Simulation summary

Task: estimate the LAK on r2SCAN geometries result for an O atom (bonded to 1 In and 2 Zn; 3.98 Å from the defect) at interstitial H (charge +1; as a hydroxyl; nearest metals Zn at 2.6 Å, Zn at 2.6 Å and In at 3.1 Å) in amorphous InGaZnO4 of low density (4.75 g/cm³) (remark: such values missed their lab check; a learned potential made the glass).
Answer: ¹⁷O quadrupolar coupling constant C_Q 4.70 MHz

Q: What does r2SCAN+rVV10 give for a surface Ta atom (bonded to 5 N, and to Cl of the adsorbate; 0.6 Å below the adsorbate-free surface's top heavy atom; one of 3 alike) beside reacted SiHCl3 (split into Cl2HSi (on Ta) and Cl (on Ta)) on bare cubic TaN(100), distorted (coverage 0.65 per nm²) (remark: the thin slab distorts; the surface is metastable, as it has a lower form; other products may be lower)?
A: The smallest bond length d(Ta–N) is 2.17 angstrom, the longest Ta–N bond is 2.29 angstrom and the bond length between surface Ta and adsorbate Cl is 2.68 angstrom.

Q: What does r2SCAN-D4//ωB97X-D3(BJ) give for gaseous GaH3(NHMe2) (name: (dimethylamine)trihydridogallium) (remark: not checked against measurements; the ion is at best metastable; a dipole-bound anion wouldn't show in this basis)?
A: The AEA to a weakly bound anionic complex of fragments is -0.35 eV.

Q: What does DFT (r2SCAN) give for a Ga atom (bonded to 4 O; 2.55 Å from the defect) at an O vacancy (charge +2; the missing O was bonded to 1 In and 3 Ga; nearest metals In at 2.0 Å, Ga at 2.3 Å, Ga at 2.5 Å, Ga at 2.6 Å and Ga at 2.9 Å) in indium gallium oxide (amorphous, 1 In per 1 Ga) (remark: not checked against measurements; a learned potential made the glass; without the cell's charged background, about 0.2 eV higher per unit of positive charge; with the core hole its sign may differ)?
A: The Ga 1s binding energy shift without final-state effects, relative to the Ga average in the defect-free film is -0.01 eV and the Ga 1s binding energy shift in the initial-state approximation, relative to the same atom without the defect is -0.12 eV.

Q: What does PBEsol on r2SCAN geometries give for Ag substituting for Ti in amorphous Ti₄₂Si₈N₅₀ (mean over sites) (remark: not checked against measurements; a learned potential made the glass)?
A: The ΔE_sub, reference: bulk Ag, bulk Ti is 3.79 eV.

Q: What does r2SCAN+rVV10 give for CpH adsorbed on α-cristobalite SiO2(101) with 4.9 single silanols per nm² (coverage 0.61 per nm², intact)?
A: The smallest interatomic distance between non-bonded adsorbate C and surface H atoms is 2.20 angstrom.

Task: estimate the rev-vdW-DF2 result for Al(N(CH3)2)2(Me-amd) adsorbed on Al-terminated θ-CuAl2(001) (Me-amd: N,N'-dimethylacetamidinate).
Answer: adsorption zero-point energy difference, adsorbed minus free state 0.06 eV, q_Bader(ads) -2.01 e, Δφ on adsorption at 1.83 nm² per adsorbate -0.76 eV and maximum harmonic vibrational wavenumber of the adsorbate 3021 cm⁻¹

Task: estimate the rev-vdW-DF2 result for the reaction MoOCl4(g) + 2 H2O(g) → Mo(s) + 3/2 O2(g) + 4 HCl(g) (remark: this method missed its lab check, putting depositions too far uphill).
Answer: reaction energy (electronic) 8.07 eV, Gibbs reaction energy at 200 °C, all gases at 1 bar each 6.12 eV, Gibbs reaction energy at 300 °C, all gases at 1 bar each 5.79 eV and Gibbs reaction energy at 400 °C, all gases at 1 bar each 5.46 eV